[PBEsol on rescaled r2SCAN geometries] copper (Cu) (space group No. 225), interstitial Cl (Clᵢ), under 1 bar each of HCl and H2, if no compound forms (remark: not checked against measurements; the small cell strains the interstitial, raising its energy): common logarithm of the equilibrium Cl-to-host atom ratio in solid solution at 100 °C = -73.0, common logarithm of the equilibrium Cl-to-host atom ratio in solid solution at 400 °C = -42.7, common logarithm of the equilibrium Cl-to-host atom ratio in solid solution at 800 °C = -28.6
[r²SCAN] oxygen vacancy in amorphous InGaZnO₄, 168-atom sample no. 8 (remark: a learned potential made the glass; not checked against measurements; corrected for the glass's own relaxation; a lower path may be missing): percolation barrier for migration, referenced to the deepest site, charge +2 = 1.41 eV
[r2SCAN on HSE06 geometries] low quartz (silicon(IV) oxide), pair made of a N-on-O substitution and interstitial Cu (N_O–Cuᵢ), charge +1, spin 1/2, about C1 symmetry, nucleus: Si with 3 O at 1.60 to 1.64 Å and 1 N at 1.68 Å, 2.77 Å from the atom with the most spin, mean of 2 alike (remark: the isotropic part lacks core polarization): ²⁹Si a_iso = 15.7 MHz, ²⁹Si anisotropic hyperfine parameter b (with A∥ = a + 2b) = -0.66 MHz
[r2SCAN+rVV10//rev-vdW-DF2] cyclo-CH₂CH₂CH₂CHCHCH_ads at the Ru(0001) surface (remark: the same calculation in rev-vdW-DF2 missed its lab check): formation energy (reference species: CH₄(g), H₂(g)) = 4.12 eV
[PBEsol ΔSCF on r2SCAN geometries] diamond cubic elemental silicon (space group No. 227), pair made of a substitutional As atom and a substitutional S atom (As_Si–S_Si), charge +1, atom: Si with 1 S at 2.27 Å and 3 Si at 2.33 to 2.37 Å, 2.3 Å from the defect (remark: such values missed their lab check; one k-point can split like atoms by about 0.3 eV; the frozen core may make Si's shifts 10 to 20% too large): Si 2p core-level binding energy shift from the defect-free crystal = 1.06 eV
[DD-PBE0 on HSE06 geometries] 4H-carborundum, interstitial Ni (Niᵢ), 4H polytype, charge +2, spin 1, about C3v symmetry, nucleus: Si with 4 C at 1.87 to 1.91 Å, 3.97 Å from the atom with the most spin, mean of 3 alike: net spin within the atom's Voronoi cell = 0.025 electrons
[r²SCAN] P42/nmc tetragonal modification of ZrO₂, clamped to the polar phase's (111) plane at -1% biaxial strain, in its own lowest orientation (remark: not checked against measurements): mean optical dielectric constant = 5.08
[ωB97M-V//r2SCAN+rVV10] non-crystalline Si₃N₄ with 4.3 surface NH₂ and 4.3 surface NH per square nanometer, reaction N-H* + Hf(MeCp)2Me(OMe) → N-Hf(MeCp)2(OMe)* + CH4 (Hf(MeCp)2Me(OMe) = methoxo(methyl)bis(methylcyclopentadienyl)hafnium) at a full inhibitor layer of acetylacetone (enol) (bound by Hacac + NH2* → C5H7O2* + NH3; 3.4 per nm²), 1.16 nm² cell (remark: not checked against measurements; from a constrained structure, not a true saddle; its edge-sharing tetrahedra may be unusually reactive; one patch of a glass that a learned potential made; the slab has a lower form): E_TS relative to the separated reactants = 7.04 eV, activation energy E_a referenced to the adsorbed state = 7.96 eV, ΔE‡ shift of the TS level by the inhibitor (inhibited − uninhibited, best site on each) = 7.07 eV
[r2SCAN+rVV10//rev-vdW-DF2] N(ads) on W(110) (remark: the same calculation in rev-vdW-DF2 missed its lab check): formation energy (reference species: NH₃(g), H₂(g)) = -1.17 eV
[harmonic transition-state theory on optB88-vdW//rev-vdW-DF2] formation of HCl* and OH* from H₂O* and Cl* on the Si-terminated (021) surface of C49-TiSi₂ (lattice constants a < c < b) (remark: the same calculation in rev-vdW-DF2 missed its lab check on barriers): log10 of the forward rate constant in s⁻¹ at 200 °C, per site at unit coverages = 5.7, log10 of the forward rate constant in s⁻¹ at 300 °C, per site at unit coverages = 6.8, log10 of the forward rate constant in s⁻¹ at 400 °C, per site at unit coverages = 7.5, log10 of the reverse reaction rate per site in s⁻¹ at unit coverages and 300 °C = 7.8
[CCSD(T)//ωB97X-D3(BJ)] gas-phase electron-impact dissociative ionization e + TeH(CF₃) → Te(CF₃)⁺ + H + 2e (remark: not checked against measurements): thermodynamic threshold energy at 0 K = 11.96 eV
[r2SCAN+rVV10] MgCp2 adsorbed on bare α-Al2O3(0001), coverage 0.73 per nm², intact (remark: not checked against measurements; partly dissociated, with a bond stretched by over 18%): adsorption energy E_ads (negative = exothermic) = -3.57 eV
[GGA-PBEsol] CaAuIn₂ (space group No. 63), r2SCAN structure, axes a < c < b: average Fermi velocity = 8.26 ×10⁵ m/s
[LDA on r2SCAN+rVV10 geometries] a free-standing (011) film of 5 cation layers cut from polar orthorhombic (Pmn21) HfO2, indexed on a 3.4 × 5.1 × 3.8 Å cell, with 4 H2O taken up on each face per 43 Å² cell, faces named by its polarization as cut (remark: the same calculation in r2SCAN+rVV10 missed its lab check; the film left that phase as it relaxed, and what it became depends on the search; rough, as the bare film leaves this phase): integral adsorption energy per H₂O, starting from the uncovered film (negative for exothermic uptake) = -1.472 eV
[PBEsol on HSE06 geometries] wurtzite AlN (space group P63mc), P on N's site, charge +1, spin 1/2, about C3v symmetry, nucleus: Al with 3 N at 1.85 Å and 1 P at 2.42 Å, 2.42 Å from the atom with the most spin: ²⁷Al quadrupolar coupling constant = 18.2 MHz, net spin within the atom's Voronoi cell = 0.065 electrons
[r2SCAN + Landauer transport] interstitial C solute atom at the Σ27 asymmetric grain boundary of bcc Mo, (1 4̄ 1)/(1̄1 4̄ 5), 35.4°, site ranked 3 of 67 from the most stable by a learned potential, 0.79 solute atoms per nm² (remark: this method missed its lab check on pure metals' clean boundaries): ΔRA relative to the clean boundary = 0.012 fΩ m², specific resistance (resistance × area) = 0.957 fΩ m², electron reflection coefficient R (mean), (1 4̄ 1) side incidence = 54.2 %, electron reflection coefficient R (mean), (1̄1 4̄ 5) side incidence = 53.5 %, G/A (Landauer) = 0.5629 ×10¹⁵ S/m²